Simulation summary

AlP [F4̄3m], in the unit cell of AlAs by PET-MAD-S 1.6 (machine-learned potential) => Hill shear modulus 43.53 GPa, Hill-averaged Young's modulus 102.4 GPa, elastic stiffness c11 95.26 GPa, elastic stiffness c12 31.45 GPa, elastic stiffness c44 53.60 GPa, ν_H 0.176